Computed values

| compound | case | functional | remark | ¹¹⁵In nuclear quadrupole coupling constant [MHz] | EFG asymmetry (Vxx − Vyy)/Vzz | local spin population from Voronoi analysis [electrons] | atomic s spin population ρs (PAW sphere) [electrons] | atomic p spin population ρp (PAW sphere) [electrons] |
|---|---|---|---|---|---|---|---|---|
| c-In₂O₃ | Mg–F defect pair (Mg(In)–Fᵢ), charge -1, spin 1/2, on the In site with 6 O at a mean 2.18 Å, about C1 symmetry, nucleus: In with 6 O at 2.15 to 2.28 Å and 1 F at 2.16 Å, 2.18 Å from the atom with the most spin | HSE06 | a lower, rearranged state exists | -104 | 0.86 | -0.005 | -0.003 | -0.005 |